1. MnRh3S6 (P21): r²SCAN+rVV10 cell volume per atom 16 Å^3/atom